First-principles data

With r2SCAN+rVV10, we obtain for BiCa2I [C2/m] a mean atomic volume of 34.5 Å^3/atom.
With r²SCAN, we obtain for CuGaZr [P63/mmc] a mean atomic volume of 16.5 Å^3/atom.
Calculations on Au2CaS2 [I41/amd] with r²SCAN yield a mean atomic volume of 22.3 Å^3/atom.
With r²SCAN, we obtain for Ni2BiSb [P-6m2] a mean atomic volume of 18.2 Å^3/atom.